Computed values

formula	symmetry	system	method	defect formation enthalpy ΔH_f [eV]
SnGe7	No. 44	neutral tin vacancy, Ge-rich limit, 32-atom supercell	DFT (PBEsol)	2.4